DFT results

| Formula | System | Functional | Remark | Result |
|---|---|---|---|---|
| acetic acid/Re(0001) adsorption system with a clean substrate surface | molecular adsorption, coverage 0.95 nm⁻² | rev-vdW-DF2 | at best metastable, as a reacted form is lower in r2SCAN+rVV10 | shortest bond length between an O atom of the adsorbate and an Re atom of the surface 2.19 Å |
| F⁻-induced Si–N bond scission in Si(OH)3-NHSi(NH2)3 (a cluster representing silicon nitride) in water | explicit solvation by 3 further H2O, 1 mol dm⁻³ etchant, by an associative mechanism | ωB97M-V/C-PCM//B3LYP-D4 | this method missed its lab check | product-complex free energy at 25 °C, referenced to the free reactants 4.5 kJ/mol |
| clean Ge(100)-p(2×2) with buckled dimers | band of the Mo-O stretch of O bonded to Ge and Mo (one mode per cell) at the reacting site before the step MoO2Cl* → MoO2* + Cl* (earlier: MoO2Cl2 dissociates at its bond to Cl), A_cell = 1.3 nm² | GGA-PBEsol | - | harmonic normal-mode frequency 686 cm-1 |
| amorphous InGaZnO4 | H atom (neighbours Zn at 1.78 Å (which has 3 O), Zn at 1.80 Å (3 O), Zn at 2.01 Å (4 O); nearest O at 2.47 and 2.65 Å) at an O vacancy holding one H (charge -1; as H on metal; the missing O was bonded to 1 Ga and 3 Zn; nearest metals Zn at 1.6 Å, Zn at 1.8 Å, Ga at 1.9 Å, Zn at 2.0 Å and In at 3.4 Å) | r²SCAN | such values missed their lab check, which had only other elements; a learned potential made the glass; metals trap two of the electrons, and in HSE06 such forms are almost never as stable as charge +1; the sign means little, as η is near 1 | nuclear quadrupole coupling constant C_Q of ²H -0.032 MHz; electric-field-gradient (EFG) asymmetry η 1 |
| the reaction Ni(CH2CHCH2)(Cp)* → Ni(CH2CHCH)(Cp)* + H* on Ni/Si-terminated NiSi(111) precovered with 5.2 Cl per nm² | 1.16 nm² cell | harmonic transition-state theory on RPBE//rev-vdW-DF2 | the layer rearranges into a higher form than its reference, and a lower one may exist; the search may have missed a lower arrangement of the layer; the barrier may be too low, as DFT didn't follow the whole path; may be too fast, as any rise to the separated fragments isn't counted; the reactant is unbound in this method, so this means little | log10 k_fwd (s⁻¹) at 200 °C -2.4; log10 k_fwd (s⁻¹) at 300 °C 0.0; log10 k_fwd (s⁻¹) at 400 °C 1.7 |
| gas-phase ligand exchange PtH2(CH3)Cp + BH3 → PtH3Cp + BH2CH3 | - | transition-state theory with Eckart tunneling on PW6B95-D3(BJ)//ωB97X-D3(BJ) | not checked against measurements; a lower saddle may exist; part of the path wasn't followed, so the barrier may be higher | decadic logarithm of the reaction rate constant in cm³ per molecule per second at 100 °C in the high-pressure limit -21.6; decadic logarithm of the reaction rate constant in cm³ per molecule per second at 200 °C in the high-pressure limit -19.8; decadic logarithm of the reaction rate constant in cm³ per molecule per second at 300 °C in the high-pressure limit -18.6; decadic logarithm of the reaction rate constant in cm³ per molecule per second at 400 °C in the high-pressure limit -17.7 |
| the reaction HCN* → CH* + N* on Si-terminated tetragonal WSi2(112) precovered with 14.5 Si per nm² | 1.24 nm² cell | harmonic transition-state theory on RPBE//rev-vdW-DF2 | the surface itself rearranges; the search may have missed a lower arrangement of the layer | log10 of the backward rate constant in site⁻¹ s⁻¹ at 300 °C and unit coverages -5.1; log10 of the reactive uptake coefficient per gas-surface collision at T = 300 °C 0.0 |
| sapphire (alumina) | C_O–Cu_i center, charge 0, spin 1/2, about C1 symmetry, nucleus: Al with 5 O at 1.87 to 2.04 Å and 1 C at 1.97 Å, 3.55 Å from the atom with the most spin | HSE | the isotropic part lacks core polarization | smallest-magnitude principal value of the ²⁷Al hyperfine tensor 38.3 MHz; ²⁷Al principal hyperfine constant A_ii (middle in magnitude) 38.4 MHz; largest-magnitude principal component of A(²⁷Al) 50.0 MHz |
| (101) face of α-cristobalite (SiO2) bearing 4.9 single silanols (≡Si–OH) per square nanometre | reaction O-SiH2(NEt2)* + H2O2 → O-SiH2(OOH)* + HNEt2 (co-reactant's ligand exchange; following O-H* + SiH2(NEt2)2 → O-SiH2(NEt2)* + HNEt2; the grafted Si is bonded to one O of the surface), lateral cell size 1.63 nm² | r2SCAN+rVV10 | other bonds change too | d(Si–O) of the new bond in the product 1.68 Å; d(H–O) of the new bond in the product 0.98 Å |
| an O vacancy near the interface of amorphous SiO2 on β-Ga2O3(-201) | 0.9 Å into the β-Ga2O3 from interface 2, at a site bonded to 3 Ga | r²SCAN | one site in one model; not converged with the cell's size; the same calculation in HSE06 missed its lab check | U_eff (q = +1) -0.82 eV |
| a free-standing (100) film of 6 cation layers cut from non-polar orthorhombic (Pbcn) ZrO2 | indexed on a 5.0 × 5.6 × 5.2 Å cell, with 1 × (O replaced by NH) on each face per 29 Å² cell | one-shot HSE06 on r2SCAN+rVV10 orbitals and geometries | not checked against measurements; the Pbcn crystal isn't quite a minimum; the bare film is only metastable; it may have no barrier to the lower form; only metastable | energy of reaction of the bare film with NH3 to release H2O, per O replaced by NH (exothermic if negative) 0.749 eV |
| interstitial O near the interface of amorphous HfO2 on monolayer WS2 | 3.7 Å into the amorphous HfO2 from interface 2, bonded to 2 Hf at charge 0, bonded to 4 Hf at charge -2 | TASK | one site in one model; a metastable level in HSE06; the defect moves or rebonds away from this site; its depth differs with its charge; the same calculation in HSE06 missed its lab check | defect level (0/-1) above the valence band edge of monolayer WS2 1.05 eV |
| Al(CH3)3* → Al(CH3)2* + CH3* on the (111) face of Al3Sc, Al/Sc-terminated, with 2.5 acac nm⁻² preadsorbed | 2.03 nm² cell, acac: acetylacetonate | optB88-vdW//rev-vdW-DF2 | this method puts whole depositions too far uphill; the layer rearranges into a higher form than its reference, and a lower one may exist | ΔE_rxn (species adsorbed separately) -0.68 eV |
| pristine (0001) facet of β-phase Si3N4 | surface Si atom (bonded to 3 N, and to C of the adsorbate; 0.2 Å below the adsorbate-free surface's top heavy atom; Si-N 1.71 to 1.88 Å, Si-adsorbate C 1.83 Å) beside reacted hexafluorobutadiene (split into C2F3 (on N and Si), C2F2 (on N and Si) and F (on Si)), adsorption density 0.67 nm⁻² | r2SCAN ΔSCF on r2SCAN+rVV10 geometries | its lab check passed, but had no case like this; the surface is metastable, as it has a lower form; other products may be lower | BE(Si 2p3/2) relative to E_vac of the surface prior to adsorption (single-line experimental calibration) 107.85 eV; silicon 2p3/2 core-electron binding energy shift (ΔCEBE) from the same level in the substrate 1.04 eV; ΔBE_initial(Si 2p3/2) vs. substrate peak 1.07 eV; Si 2p3/2 XPS shift due to final-state effects, measured from the substrate's own peak -0.03 eV |
| the reaction Al(iPr-amd)(CH3)* → Al(CH3)* + iPr-amd* on Co(0001) | iPr-amd: N,N'-diisopropylacetamidinate | rev-vdW-DF2 | this method puts whole depositions too far uphill | ΔE_rxn (species adsorbed separately) 0.19 eV |
| amorphous GaZnO_x (Ga/Zn = 1/5) | O atom (bonded to 1 Ga and 3 Zn; 3.58 Å from the defect) at an O vacancy with one H 2.4 Å away (charge -1; as H on metal; the missing O was bonded to 4 Zn; the metals nearest to the vacant site are Zn at 1.6 Å, Zn at 1.6 Å, Zn at 1.8 Å, Zn at 2.3 Å and Zn at 3.2 Å) | HSE06 on r2SCAN geometries | such values missed their lab check; a learned potential made the glass; the structure isn't a minimum in HSE06; it may ionize in a larger cell; metals trap two of the electrons, and in HSE06 such forms are almost never as stable as charge +1 | electric quadrupole coupling constant C_Q of the O-17 nucleus -2.67 MHz |